DFT results

CH2C(O)O on the (111) surface of molybdenum by rev-vdW-DF2 -> nearest surface Mo distance from adsorbate C 2.34 Å, nearest surface Mo distance from adsorbate O 2.04 Å, C–H bond length in the adsorbate 1.10 Å, internal C-C bond length of the adsorbate 1.46 Å, C–O bond length in the adsorbate 1.32 Å